Simulation summary

Compound; System; Theory; Remark; Effective correlation energy U (charge 0) [eV]
C atom in an interstitial position near the boundary between nitrided SiO₂ and 4H-SiC polar faces; 5.6 Å into the amorphous SiO2 from interface 1, the Si face, (0001), of 4H-SiC against nitrided SiO2, bonded to 1 O + 1 Si at charge +2, bonded to 1 O + 2 Si at charge -1; hybrid DFT (HSE06); "one site in one model; includes a wider rearrangement of the stack; this method missed its lab check"; 3.36